Calculated properties

B3 beryllium telluride, -1.5% uniaxial strain along [001] | GFN1-xTB (tight binding) | E$_{strain}$: 1.599 meV per atom | tension-positive uniaxial stress: -1.579 GPa
Br6Li2RbSb (R-3, No. 148), -0.8% biaxial strain in the (0001) plane | vdW-DF-cx | E$_{strain}$: 0.499 meV per atom | average in-plane normal stress (+ tensile, − compressive): -0.317 GPa
tetragonal BaS$_2$ (barium disulfide) (I4/mcm), +1.5% biaxial strain in the (001) plane | PET-OMAD-S (machine-learned potential) | E$_{strain}$: 2.992 meV per atom | average in-plane normal stress (+ tensile, − compressive): 1.190 GPa
titanium dioxide(B), +2.25% shear strain between [001] and [010] | DFT (r2SCAN) | E$_{strain}$: 1.195 meV per atom | stress in shear: 1.431 GPa
monoclinic GaAl$_3$PAs$_3$ (Cm), -1% biaxial strain in the (010) plane | DFT (r2SCAN) | E$_{strain}$: 2.360 meV per atom | average in-plane normal stress (+ tensile, − compressive): -1.715 GPa
monoclinic Cu$_2$InGaSe$_2$Te$_2$ (C2), +3% biaxial strain in the (001) plane | PET-OMAD-S (machine-learned potential) | E$_{strain}$: 14.01 meV per atom | average in-plane normal stress (+ tensile, − compressive): 2.863 GPa
orthorhombic TiSe$_2$ (titanium diselenide) (Pbcn), -0.8% biaxial strain in the (001) plane | DFT (r2SCAN) | E$_{strain}$: 1.096 meV per atom | average in-plane normal stress (+ tensile, − compressive): -0.989 GPa
rhombohedral ZnAlAsSe (R3m), -0.5% biaxial strain in the (0001) plane | DFT (PBEsol) | E$_{strain}$: 0.666 meV per atom | average in-plane normal stress (+ tensile, − compressive): -0.733 GPa
rhombohedral Sn$_2$AsS (R$\bar{3}$m), -2.4% uniaxial strain along [11-20] | HISS (remark: doubtful) | E$_{strain}$: 1.554 meV per atom
rhombohedral MgSe$_2$ (R$\bar{3}$m), +3.6% biaxial strain in the (0001) plane | DFT (r2SCAN) | E$_{strain}$: 17.90 meV per atom | average in-plane normal stress (+ tensile, − compressive): 3.020 GPa
FeSi-type ruthenium monosilicide (P2$_1$3), -0.5% uniaxial strain along [110] | DFT (r2SCAN) | E$_{strain}$: 0.314 meV per atom | tension-positive uniaxial stress: -1.545 GPa
trigonal RaSr$_2$Se$_3$ (P$\bar{3}$m1), +2% biaxial strain in the (11-20) plane | vdW-DF2 | E$_{strain}$: 6.121 meV per atom | average in-plane normal stress (+ tensile, − compressive): 1.363 GPa
wurtzite-derived Zn$_2$PN$_3$, +1% uniaxial strain along [100] | PET-OMat-S (machine-learned potential) | E$_{strain}$: 0.816 meV per atom | tension-positive uniaxial stress: 2.435 GPa
rhombohedral CdIn$_2$SnO$_6$ (R3), +3% uniaxial strain along [1-100] | DFT (LDA) | E$_{strain}$: 6.061 meV per atom | tension-positive uniaxial stress: 5.148 GPa
rhombohedral InAl$_3$As$_2$Sb$_2$ (R3m), +3% biaxial strain in the (0001) plane, other dimensions held | DFT (PBEsol) | E$_{strain}$: 19.91 meV per atom | average in-plane normal stress (+ tensile, − compressive): 3.643 GPa
CdZn4Te5 (P3m1), +2% biaxial strain in the (0001) plane | PET-OMat-S (machine-learned potential) | E$_{strain}$: 6.441 meV per atom | average in-plane normal stress (+ tensile, − compressive): 1.607 GPa
body-centered cubic barium, -3% biaxial strain in the (001) plane | PET-OMat-S (machine-learned potential) | E$_{strain}$: 1.001 meV per atom | average in-plane normal stress (+ tensile, − compressive): -0.409 GPa
MgZnO2 (R3m), -4.5% uniaxial strain along [11-20] | DFT (r2SCAN) | E$_{strain}$: 10.76 meV per atom | tension-positive uniaxial stress: -6.609 GPa
tetragonal HfTe (I4$_1$md), +4.5% shear strain between [110] and [001] | hybrid DFT (HSE06) | E$_{strain}$: 7.708 meV per atom | stress in shear: 2.535 GPa
chalcopyrite copper aluminum ditelluride, -2.4% biaxial strain in the (001) plane, other dimensions held | PET-OMat-S (machine-learned potential) | E$_{strain}$: 11.74 meV per atom | average in-plane normal stress (+ tensile, − compressive): -2.973 GPa
tetragonal ordered In$_{0.5}$Al$_{0.5}$Sb (P$\bar{4}$m2), +2% biaxial strain in the (001) plane, other dimensions held | PBEsol+SOC | E$_{strain}$: 8.134 meV per atom | average in-plane normal stress (+ tensile, − compressive): 1.957 GPa
Cu3Au-type MnNi$_3$, +1.6% biaxial strain in the (001) plane | HSE12s (remark: doubtful) | E$_{strain}$: -54.13 meV per atom | average in-plane normal stress (+ tensile, − compressive): -5.554 GPa
tetragonal Cs$_2$CaCl$_2$I$_2$ (I4/mmm), +1.5% uniaxial strain along [100] | DFT (r2SCAN) | E$_{strain}$: 0.889 meV per atom | tension-positive uniaxial stress: 0.456 GPa
2H-chromium disulfide (P6$_3$/mmc), +5.4% shear strain between [11-20] and [0001] | PET-MAD-S 1.6+D3(BJ) (machine-learned potential) | E$_{strain}$: 1.624 meV per atom | stress in shear: 0.477 GPa
rhombohedral CsSbCl$_6$ (cesium hexachloroantimonate) (R$\bar{3}$), -1.2% biaxial strain in the (0001) plane | DFT (LDA) | E$_{strain}$: 1.118 meV per atom | average in-plane normal stress (+ tensile, − compressive): -0.591 GPa
cubic titanium trialuminide, +1% uniaxial strain along [110], other dimensions held | MEAM (force field) | E$_{strain}$: 1.017 meV per atom | tension-positive uniaxial stress: 1.953 GPa
monoclinic Ba$_2$SnPbO$_6$ (C2/m), +2% uniaxial strain along [100], other dimensions held | DFT (PBEsol) | E$_{strain}$: 3.888 meV per atom | tension-positive uniaxial stress: 4.095 GPa
Mg5ZnS2Te4 (P3m1), +2.4% biaxial strain in the (0001) plane, other dimensions held | AM05 | E$_{strain}$: 9.564 meV per atom | average in-plane normal stress (+ tensile, − compressive): 2.056 GPa
cubic perovskite strontium metasilicate, -2.4% uniaxial strain along [110] | DFT (PBEsol) | E$_{strain}$: 7.729 meV per atom | tension-positive uniaxial stress: -10.41 GPa
orthorhombic SrLaAuSTe$_2$ (Cmcm), +1.6% biaxial strain in the (001) plane, other dimensions held | PET-OMat-S (machine-learned potential) | E$_{strain}$: 4.397 meV per atom | average in-plane normal stress (+ tensile, − compressive): 1.430 GPa
tetragonal HfCoGe$_2$ (P4/nmm), +4.5% biaxial strain in the (110) plane | hybrid DFT (HSE06) | E$_{strain}$: 56.41 meV per atom | average in-plane normal stress (+ tensile, − compressive): 11.81 GPa
wurtzite zinc telluride, -1.2% biaxial strain in the (10-10) plane | rev-vdW-DF2 | E$_{strain}$: 2.197 meV per atom | average in-plane normal stress (+ tensile, − compressive): -1.048 GPa